Simulation summary

crystal  case  functional  remark  result
rupture of the Si–N linkage upon OH⁻ attack on Si(NH2)3–NHSiH3 (a molecular model of silicon nitride) in aqueous media  3 extra explicit H2O, [etchant] = 1 M, associative pathway  ωB97M-V/SMD//B3LYP-D4  this method missed its lab check; in ωB97M-V/SMD it lies below a neighboring minimum, so is no barrier from that side  Gibbs energy of the third transition state relative to the separated reactants (Si-N breaks, 25 °C) 60.6 kJ/mol
Si–Si scission by aqueous N(CH3)4⁺/OH⁻ in SiH(SiH3)2-SiH3 (Si cluster model)  with 3 extra water molecules treated explicitly, 1 mol L⁻¹ preassembled etchant, via an associative pathway  PBE0-D3(BJ)/SMD//B3LYP-D4  this method missed its lab check; in ωB97M-V/SMD it lies below a neighboring minimum, so is no barrier from that side  Gibbs energy of the third transition state relative to the separated reactants (H transfer, 25 °C) 42.6 kJ/mol
the aqueous cleavage of the Si-Si bond of Si(SiH3)2(OH)-SiH3 (a cluster model of silicon) by water  6 further explicit waters, in pure water, associative path  PBE0-D3(BJ)/SMD//B3LYP-D4  this method missed its lab check; in ωB97M-V/SMD it lies below a neighboring minimum, so is no barrier from that side  Gibbs energy of the third transition state relative to the separated reactants (H transfer, 25 °C) 75.7 kJ/mol
reaction of H3PO4 with Y(OH)F(H2O)–OY(OH)2(H2O) (model compound for Y2O3) that cleaves the Y–O linkage in aqueous solution  3 extra explicit H2O, [etchant] = 1 M, incoming ligand coordinates to the metal first  ωB97M-V/SMD//B3LYP-D4  this method missed its lab check; in ωB97M-V/SMD it lies below a neighboring minimum, so is no barrier from that side; includes the metal's uptake of water; the metal may hold too few waters; forms with a further bridge, which can be much lower, were left out  Gibbs energy of the third transition state relative to the separated reactants (H transfer, 25 °C) -153.4 kJ/mol